Computed values

We ran vdW-DF-C09 on MnFe2ZnN (space group P4/mmm) (-1% equibiaxial strain in (110)) and found that its density of states within about 0.2 eV of the Fermi energy is 1.171 states/eV per atom, its DOS spin polarization near EF is -15.88 % and its maximum site-projected spin moment is 2.345 μB.
We ran DFT (PBEsol) on TiCuZnAl (space group F-43m) (in the TiPdZnAl lattice) and found that its density of states within about 0.2 eV of the Fermi energy is 0.586 states/eV per atom, its average Fermi velocity is 3.113 10⁵ m/s, its free-carrier plasma energy averaged over all directions is 3.701 eV and its ρ0λ averaged over transport directions is 15.53 10⁻¹⁶ Ω m².
We ran DFT (LDA) on Hf2BSe (space group P63/mmc) (in the Hf2CSe lattice) and found that its density of states within about 0.2 eV of the Fermi energy is 0.424 states/eV per atom.
When TaWSe2Te2 (space group P3m1) (-1% biaxial strain in the (0001) plane) is calculated with DFT (r2SCAN), the density of states within about 0.2 eV of the Fermi energy is 0.472 states/eV per atom.
When Y3CoNi2 (space group P4/mmm) is calculated with hybrid DFT (HSE06), the density of states within about 0.2 eV of the Fermi energy is 0.460 states/eV per atom, the DOS spin polarization near EF is 34.53 % and the maximum site-projected spin moment is 1.625 μB.
We ran hybrid DFT (HSE06) on Sb2Al2N3P (space group P3m1) and found that its density of states within about 0.2 eV of the Fermi energy is 0.297 states/eV per atom.
When VRuO4 (space group Cmmm) (in the TaRuO4 lattice) is calculated with revTPSS, the density of states within about 0.2 eV of the Fermi energy is 0.905 states/eV per atom, the DOS spin polarization near EF is 8.18 % and the maximum site-projected spin moment is 0.752 μB.
When Ti3Al (space group Pmmn) is calculated with mBEEF, the density of states within about 0.2 eV of the Fermi energy is 0.826 states/eV per atom.
We ran MS1 on fluorite-type AuIn2 ([111] axis strained uniaxially by -1.6%) and found that its density of states within about 0.2 eV of the Fermi energy is 0.324 states/eV per atom, its average Fermi velocity is 11.87 10⁵ m/s, its E_strained − E_unstrained is 0.004 meV/atom and its uniaxial normal stress (compression negative) is -0.788 GPa.
When Zr2S2SeTe (space group P3m1) is calculated with LDA (VWN), the density of states within about 0.2 eV of the Fermi energy is 0.252 states/eV per atom.
When ordered Hf0.75Zr0.25N (space group Cmmm) is calculated with DFT (PBEsol), the density of states within about 0.2 eV of the Fermi energy is 0.314 states/eV per atom, the isotropic shear modulus μ (Hill approximation) is 166.2 GPa, the Young's modulus E in the Hill approximation is 416.2 GPa, the Poisson's ratio νH in the Hill approximation is 0.252, the polycrystalline longitudinal sound velocity is 6.381 km/s and the polycrystalline transverse sound velocity is 3.673 km/s.
When CoIr5 (space group P4/mmm) is calculated with vdW-DF-C09, the density of states within about 0.2 eV of the Fermi energy is 1.066 states/eV per atom, the DOS spin polarization near EF is -8.34 % and the maximum site-projected spin moment is 1.250 μB.
We ran DFT (PBEsol) on MgYPt4 (space group F-43m) (on the lattice of MgYNi4) and found that its density of states within about 0.2 eV of the Fermi energy is 0.372 states/eV per atom.
When MgAl2B6 (space group P6/mmm) is calculated with rSCAN, the density of states within about 0.2 eV of the Fermi energy is 0.083 states/eV per atom.
We ran DFT (PBEsol) on Ti2WNi (space group Fm-3m) ([001] axis strained uniaxially by +1.5%) and found that its density of states within about 0.2 eV of the Fermi energy is 0.497 states/eV per atom, its average Fermi velocity is 3.070 10⁵ m/s, its E_strained − E_unstrained is 2.154 meV/atom and its uniaxial normal stress (compression negative) is 3.168 GPa.
When TiTa2Nb3 (space group P4/mmm) is calculated with HISS, the density of states within about 0.2 eV of the Fermi energy is 1.374 states/eV per atom.
When Hf2Au2CuZnAl2 (space group P-4m2) is calculated with WC, the density of states within about 0.2 eV of the Fermi energy is 0.341 states/eV per atom.
We ran DFT (r2SCAN) on NiBi2 (space group C2/m) ([001] axis strained uniaxially by +1.6%) and found that its density of states within about 0.2 eV of the Fermi energy is 0.462 states/eV per atom, its E_strained − E_unstrained is 0.932 meV/atom and its uniaxial normal stress (compression negative) is 0.840 GPa.
When Ti2TaRh3 (space group P4/mmm) is calculated with hybrid DFT (HSE06), the density of states within about 0.2 eV of the Fermi energy is 0.620 states/eV per atom.
When MgIn3 (space group Pm-3m) is calculated with DFT (LDA), the density of states within about 0.2 eV of the Fermi energy is 0.371 states/eV per atom and the average Fermi velocity is 12.93 10⁵ m/s.
We ran hybrid DFT (HSE06) on ZrIr5P (space group P4/mmm) and found that its density of states within about 0.2 eV of the Fermi energy is 0.323 states/eV per atom, its isotropic shear modulus μ (Hill approximation) is 154.3 GPa, its Young's modulus E in the Hill approximation is 396.0 GPa, its elastic stiffness coefficient c11 is 480.5 GPa, its elastic stiffness coefficient c12 is 236.4 GPa and its elastic stiffness coefficient c13 is 192.6 GPa.
We ran MVS on AgNiP (space group I4/mmm) and found that its density of states within about 0.2 eV of the Fermi energy is 0.643 states/eV per atom.
We ran MS0 on HfZrNb2Si2 (space group I4mm) and found that its density of states within about 0.2 eV of the Fermi energy is 0.476 states/eV per atom.
When ZrPt6Al (space group P4/mmm) is calculated with WC, the density of states within about 0.2 eV of the Fermi energy is 0.511 states/eV per atom.